Computed values

| formula | space group | theory | density of states within about 0.4 eV of the Fermi energy [states/eV per atom] |
|---|---|---|---|
| Ca₂TaIr₄Ga₃ | C222, No. 21 | vdW-DF2 | 0.541 |